We ran DFT (PBEsol) on Y<sub>3</sub>Zn<sub>2</sub>CdIn<sub>6</sub> [C2/m] and found that its longitudinal speed of sound in a polycrystal is 4.127 km/s, its transverse speed of sound in a polycrystal is 2.422 km/s and its elastic Debye temperature is 284.5 K. When Ta<sub>2</sub>WTi<sub>3</sub> [Amm2] is calculated with DFT (PBEsol), the longitudinal speed of sound in a polycrystal is 4.576 km/s, the transverse speed of sound in a polycrystal is 2.235 km/s and the elastic Debye temperature is 292.4 K. We ran DFT (PBEsol) on Nb<sub>6</sub>PdRh [Pm-3] and found that its longitudinal speed of sound in a polycrystal is 5.817 km/s, its transverse speed of sound in a polycrystal is 2.946 km/s and its elastic Debye temperature is 384.4 K. We ran DFT (PBEsol) on CuGaSeS [Cc] and found that its longitudinal speed of sound in a polycrystal is 4.932 km/s, its transverse speed of sound in a polycrystal is 2.590 km/s and its elastic Debye temperature is 318.8 K. We ran DFT-LDA on zinc-blende MgSe [F-43m] and found that its longitudinal speed of sound in a polycrystal is 4.617 km/s, its transverse speed of sound in a polycrystal is 2.145 km/s and its elastic Debye temperature is 244.6 K. Experiment gives SiC (F-43m) a longitudinal speed of sound of 11.2 km/s (cubic) and a Debye temperature of 1200 K (3C, 300 K). Experiment gives SiC (phase not stated) a transverse speed of sound of 7.74 km/s (ceramic, SiC-B grade, density 3.23 g/cm3). When beta-carborundum is calculated with PET-OMAD-S (machine-learned potential), the longitudinal speed of sound in a polycrystal is 11.73 km/s, the transverse speed of sound in a polycrystal is 7.327 km/s and the elastic Debye temperature is 1103 K. When CaMg<sub>3</sub>Sc<sub>2</sub>Ag<sub>6</sub> [I4mm] is calculated with DFT (PBEsol), the longitudinal speed of sound in a polycrystal is 4.013 km/s, the transverse speed of sound in a polycrystal is 1.909 km/s and the elastic Debye temperature is 237.9 K. When Hf<sub>2</sub>TaV<sub>3</sub>C<sub>4</sub> [C2] is calculated with DFT (PBEsol) (remark: doubtful: it relaxed to a cell whose proportions differ from the given one's by over 8%), the longitudinal speed of sound in a polycrystal is 6.437 km/s, the transverse speed of sound in a polycrystal is 3.843 km/s and the elastic Debye temperature is 549.0 K. We ran PET-OMat-S (machine-learned potential) on Mn6AlGaN2 [Fm-3m] and found that its longitudinal speed of sound in a polycrystal is 6.320 km/s, its transverse speed of sound in a polycrystal is 3.378 km/s and its elastic Debye temperature is 508.6 K. When Ba<sub>2</sub>ZrPdO<sub>6</sub> [Fm-3m] is calculated with DFT (PBEsol), the longitudinal speed of sound in a polycrystal is 6.493 km/s, the transverse speed of sound in a polycrystal is 3.711 km/s and the elastic Debye temperature is 516.2 K. When Ba2Sr2Li3AgAs4 [Imm2] is calculated with r2SCAN meta-GGA, the longitudinal speed of sound in a polycrystal is 4.283 km/s, the transverse speed of sound in a polycrystal is 2.623 km/s and the elastic Debye temperature is 291.9 K. We ran DFT (PBEsol) on LaPtGa<sub>2</sub>Al [Imm2] and found that its longitudinal speed of sound in a polycrystal is 4.332 km/s, its transverse speed of sound in a polycrystal is 2.286 km/s and its elastic Debye temperature is 282.1 K. We ran DFT (PBEsol) on MgYAuGa [F-43m] and found that its longitudinal speed of sound in a polycrystal is 3.892 km/s, its transverse speed of sound in a polycrystal is 1.919 km/s and its elastic Debye temperature is 236.9 K. When HfWSi [Ima2] is calculated with DFT (PBEsol), the longitudinal speed of sound in a polycrystal is 5.170 km/s, the transverse speed of sound in a polycrystal is 2.901 km/s and the elastic Debye temperature is 381.5 K. We ran DFT (PBEsol) on Ba3CaIr2Ag2N2 [Fmmm] and found that its longitudinal speed of sound in a polycrystal is 3.885 km/s, its transverse speed of sound in a polycrystal is 2.113 km/s and its elastic Debye temperature is 246.5 K. When Cd<sub>3</sub>In<sub>2</sub>GaP<sub>3</sub>Se<sub>3</sub> [Cm] is calculated with DFT (PBEsol), the longitudinal speed of sound in a polycrystal is 4.260 km/s, the transverse speed of sound in a polycrystal is 2.201 km/s and the elastic Debye temperature is 249.0 K. When In2GaAlAsSb3 [Cm] is calculated with PET-OMAD-S+D3(BJ) (machine-learned potential), the longitudinal speed of sound in a polycrystal is 3.875 km/s, the transverse speed of sound in a polycrystal is 2.029 km/s and the elastic Debye temperature is 220.3 K. We ran r2SCAN meta-GGA on Mg2ZnIn2Se6 [P1] and found that its longitudinal speed of sound in a polycrystal is 3.611 km/s, its transverse speed of sound in a polycrystal is 1.959 km/s and its elastic Debye temperature is 215.9 K. When monoclinic Hg₂Zn₄TeSSe₄ [#5] is calculated with HISS, the longitudinal speed of sound in a polycrystal is 3.908 km/s, the transverse speed of sound in a polycrystal is 2.017 km/s and the elastic Debye temperature is 230.1 K. When Mg<sub>2</sub>SnGeO<sub>6</sub> [R3] is calculated with BLYP, the longitudinal speed of sound in a polycrystal is 6.882 km/s, the transverse speed of sound in a polycrystal is 3.888 km/s and the elastic Debye temperature is 571.0 K. When Si<sub>6</sub>Sn<sub>2</sub>CGe<sub>3</sub> [Fmm2] is calculated with HSE06 hybrid DFT, the longitudinal speed of sound in a polycrystal is 5.964 km/s, the transverse speed of sound in a polycrystal is 3.455 km/s and the elastic Debye temperature is 409.8 K. When ZrAgZn<sub>2</sub> [F-43m] is calculated with MACE-MPA-0 (machine-learned potential), the longitudinal speed of sound in a polycrystal is 4.330 km/s, the transverse speed of sound in a polycrystal is 2.008 km/s and the elastic Debye temperature is 260.6 K. We ran MACE-MPA-0 (machine-learned potential) on TiNbVW [F-43m] and found that its longitudinal speed of sound in a polycrystal is 4.702 km/s, its transverse speed of sound in a polycrystal is 1.753 km/s and its elastic Debye temperature is 235.1 K. When KNa<sub>2</sub>H<sub>2</sub>F [Amm2] is calculated with DFT (PBEsol), the longitudinal speed of sound in a polycrystal is 5.107 km/s, the transverse speed of sound in a polycrystal is 3.034 km/s and the elastic Debye temperature is 397.9 K.